{"formula": "unsupported (100)-oriented slab of 6 cation layers from the P42/mnm body-centred tetragonal polymorph of ZnO", "case": "indexed with a = 5.5 Å, b = 5.5 Å, c = 3.3 Å, (2×1) slab, each surface with 2 adsorbed HF per 36 Å²", "xc": "r2SCAN+rVV10", "remark": "not checked against measurements", "mean cation–anion bond length in cation layer 1 (numbered from the surface, average of the two faces) [Å]": 1.955, "mean cation–anion bond length in cation layer 2 (numbered from the surface, average of the two faces) [Å]": 1.967, "mean cation–anion bond length in cation layer 3 (numbered from the surface, average of the two faces) [Å]": 1.966}
{"formula": "free-standing α-Al₂O₃(10-10) thin film (corundum, R-3c, 12 cation layers)", "case": "indexed with a = 4.8 Å, b = 4.8 Å, c = 13.0 Å, 2 × (O → 2 Cl) per 62 Å² surface cell on each side", "xc": "r2SCAN+rVV10", "remark": "not checked against measurements", "mean cation–anion bond length in cation layer 1 (numbered from the surface, average of the two faces) [Å]": 1.904, "mean cation–anion bond length in cation layer 2 (numbered from the surface, average of the two faces) [Å]": 1.884, "mean cation–anion bond length in cation layer 3 (numbered from the surface, average of the two faces) [Å]": 1.893, "mean cation–anion bond length in cation layer 4 (numbered from the surface, average of the two faces) [Å]": 1.898, "mean cation–anion bond length in cation layer 5 (numbered from the surface, average of the two faces) [Å]": 1.900, "mean cation–anion bond length in cation layer 6 (numbered from the surface, average of the two faces) [Å]": 1.898}
{"formula": "a free-standing (101) film of 8 cation layers cut from polar orthorhombic (Pca21) Hf0.5Zr0.5O2", "case": "polar axis c, Hf and Zr in alternate planes, with 1 × (O replaced by 2 Cl) on each face per 37 Å² cell", "xc": "r2SCAN+rVV10", "remark": "not checked against measurements; it may have no barrier to the lower form; only metastable", "average bond length d_avg in cation layer 1 counted from the face on the positive side of the polarization [Å]": 2.157, "average bond length d_avg in cation layer 2 counted from the face on the positive side of the polarization [Å]": 2.099, "average bond length d_avg in cation layer 3 counted from the face on the positive side of the polarization [Å]": 2.136, "average bond length d_avg in cation layer 4 counted from the face on the positive side of the polarization [Å]": 2.121, "average bond length d_avg in cation layer 5 counted from the face on the positive side of the polarization [Å]": 2.122, "average bond length d_avg in cation layer 6 counted from the face on the positive side of the polarization [Å]": 2.130}
{"formula": "antipolar Pbca HfO₂ (210) slab in vacuum (8 cation layers)", "case": "indexed with a = 10.0 Å, b = 5.2 Å, c = 5.0 Å, coverage of 3 H₂O per 73 Å² on each surface", "xc": "r2SCAN+rVV10", "remark": "not checked against measurements", "mean cation–anion bond length in cation layer 1 (numbered from the surface, average of the two faces) [Å]": 2.089, "mean cation–anion bond length in cation layer 2 (numbered from the surface, average of the two faces) [Å]": 2.131, "mean cation–anion bond length in cation layer 3 (numbered from the surface, average of the two faces) [Å]": 2.129, "mean cation–anion bond length in cation layer 4 (numbered from the surface, average of the two faces) [Å]": 2.133}